Computed values

the reaction Al(CH3CH(CH2)CH3)Cl* → AlCl* + CH3CH(CH2)CH3* on Al-terminated Ni2Al3(10-11) | rev-vdW-DF2 (remark: the barrier may be too low, as DFT didn't follow the whole path) | length of the breaking Al-C bond in the transition state 2.51 Å | magnitude of the imaginary frequency at the transition state in the rigid-slab approximation 20 cm⁻¹ | net Bader charge of the adsorbate at the transition state -0.96 e | ΔZPE‡ (forward) -0.03 eV
loss of CH3CH(CH2)CH3 from adsorbed Al(CH3CH(CH2)CH3)Br2, giving AlBr2* + CH3CH(CH2)CH3* on Al-terminated D023-ZrAl3(110) | rev-vdW-DF2 | length of the breaking Al-C bond in the transition state 2.14 Å | magnitude of the imaginary frequency at the transition state in the rigid-slab approximation 21 cm⁻¹ | net Bader charge of the adsorbate at the transition state -1.18 e | ΔZPE‡ (forward) -0.03 eV